## AgCa2 (space group Pnma)
PBEsol results
V/N: 31.8 A^3/atom

## Ag2Cu5 (space group R-3m)
EAM (force field) results
V/N: 13.5 A^3/atom